DFT results

HSE06 predicts that Mg₆CrWN₈ in Cm has a mixing energy relative to Mg₃CrN₄ and Mg₃WN₄ in the C2/m structure of 10.65 meV/atom.
PBEsol predicts that a neutral tellurium-on-selenium antisite in Ge₆S₃SeTe₂ in Pm (48-atom cell, μi = μi(pure element)) has an E_f of 0.45 eV.
PBEsol gives mercury incorporated on the silver sublattice (site 1 of 3) in Y₃Ag₄InS₈ in C2/m (on 1 of 8 sublattice sites) a lattice constant a of 13.83 Å, a b lattice parameter of 7.997 Å, a cell length c of 8.767 Å, an average nearest-neighbor distance at the 2-coordinate dopant site of 2.376 Å and a relative change in volume per atom of 0.714 %.
HSE06 predicts that SrSn₂Se₃ in Pmc2₁ has an E_form of -0.94 eV/atom.
TASK gives manganese incorporated on the vanadium sublattice (site 1 of 3) in Ti₅V₃Al₂N₆ in P3m1 (16.7% Mn doping) a spin polarization P close to the Fermi level of 30.92 %, a total spin moment per cell of 8.266 μ_B and a maximum local spin moment of 4.180 μ_B.
HSEsol predicts that the (110) surface plane of CaZnP in C2/m (3.7 Å thick film) has a computed Eg^dir of 1.235 eV.
PBEsol predicts that MgScTi₄Co₆ in I4/mmm has an average DOS within approximately ±0.4 eV of the Fermi level of 0.830 states/eV per atom, a spin polarization P close to the Fermi level of 9.20 %, a maximum local spin moment of 0.461 μ_B and a mixing energy relative to ScTi₂Co₃ and MgTi₂Co₃ in the P4/mmm structure of -11.37 meV/atom.
SOGGA predicts that the (101) surface plane of ScCr₂Ga₄ in I4/mmm (7.8 Å thick film) (remark: doubtful) has an average DOS within approximately ±0.2 eV of the Fermi level of 0.691 states/eV per atom, a spin polarization P close to the Fermi level of -12.47 % and a maximum local spin moment of 2.508 μ_B.
HSE06 predicts that copper incorporated on the palladium sublattice in Ir₂PdZn₄ in I4/mmm (on 1 of 4 sublattice sites) has an average DOS within approximately ±0.4 eV of the Fermi level of 0.189 states/eV per atom.
r²SCAN predicts that the (010) surface of B3NPAs in Cm (7.4 Å film) has an E_vac − E_VBM of 5.69 eV.
PBEsol predicts that vanadium incorporated on the strontium sublattice in tetragonal strontium hafnate (on 1 of 8 sublattice sites) (remark: doubtful: the cell's symmetry or starting geometry may have kept it from a lower structure) has a ΔE_sub of 5.40 eV.
r²SCAN predicts that the (100) surface plane of GdNi₄As₂ in P4₂/mnm (7.2 Å thick film) has a total magnetic moment per atom of 1.20 μB/atom.
HSE06 predicts that the (100) surface plane of TiTa₂NbC₄ in I4̄m2 (4.4 Å thick film) has a computed VBM–CBM gap of 0.00 eV.
MS0 gives CuAg₃Si₂S₂Se₄ in P1 (remark: doubtful: it includes the strain energy of another functional's geometry) an E_form of -0.26 eV/atom.
HSE06 gives the (110) surface plane of Sc₂Au₃Ag in P4mm (12.4 Å thick film) an average DOS within approximately ±0.2 eV of the Fermi level of 0.463 states/eV per atom.
r2SCAN+D4 gives the neutral lithium interstitial in Ba₂SrB₂O₆ in C2/m (33-atom cell, μi = μi(pure element)) (remark: doubtful: it includes the strain energy of another functional's geometry) an E_f of 1.41 eV.
HISS+SOC gives InAl₂Sb₃ in Cc a computed Eg^dir of 1.622 eV.
rVV10 gives CaSb₂F₁₂ in P1̄ a lowest Γ-point phonon frequency excluding acoustic modes (imaginary reported as negative) of 48.98 1/cm.
r2SCAN+SOC gives the neutral carbon interstitial in Nb₃Zn in Pm3̄n (32-atom simulation cell, Zn-rich chemical potentials) (remark: doubtful: it includes the strain energy of another functional's geometry) an E_f of 0.57 eV.
LDA gives the (010) surface of Mg3S2Se in Cc (12.2 Å film) a CBM depth below vacuum of 3.66 eV.
BEEF-vdW gives the (001) surface plane of Au₂Ag in I4/mmm (18.4 Å thick film) a specific surface energy of 0.77 J/m^2.
HSE06 predicts that the (001) surface plane of V₁₁Co in Immm (6.1 Å thick film) has an average DOS within approximately ±0.2 eV of the Fermi level of 1.007 states/eV per atom.
vdW-DF-cx gives antimony incorporated on the silver sublattice in α-silver gallium oxide (on 1 of 7 sublattice sites) (remark: doubtful: it includes the strain energy of another functional's geometry) a ΔE_sub of 0.29 eV.
r²SCAN gives a neutral vacancy on the hafnium sublattice (site 1 of 3) in Hf₃Zr₃CN₅ in P3m1 (36-atom supercell) an average DOS within approximately ±0.4 eV of the Fermi level of 0.237 states/eV per atom.
MACE-MPA-0 (machine-learned potential) gives a neutral P-on-Ga antisite (site 2 of 2) in In3Ga3Al2P8 in P-4 (32-atom cell, from the pure elements) an E_f of 2.13 eV.
PBEsol predicts that Ta₂NbW₃ in Cmmm has a volume per atom of 16.5 Å3/atom.
LDA predicts that Hf₃Si₂ in P4/mbm has an average DOS within approximately ±0.4 eV of the Fermi level of 0.639 states/eV per atom.
As measured, V2O5 (Pmmn) has an electron affinity of 6.46 eV. HSE06 predicts that the (100) surface plane of orthorhombic vanadium pentoxide in Pmmn (3.5 Å thick film) has a CBM depth below vacuum of 4.62 eV.
LDA gives CaGa4 in Fmmm an average DOS within approximately ±0.4 eV of the Fermi level of 0.234 states/eV per atom.
r2SCAN+D4 predicts that the (101) surface of BaIn2Te4 in P4/nbm (5.4 Å film) has a CBM depth below vacuum of 3.45 eV.
r²SCAN gives a neutral aluminum-on-titanium antisite (site 2 of 3) in Ti₃TaCoAl₅ in P4mm (40-atom supercell) a mean outward NN displacement Δr around the defect of 0.006 Å and a largest displacement magnitude among host-lattice atoms of 0.064 Å.
PBEsol gives Zn substituting for Ni in Zr2Pt3NiSi4 in P-4m2 (1 in 4) a ΔE_sub of 0.99 eV.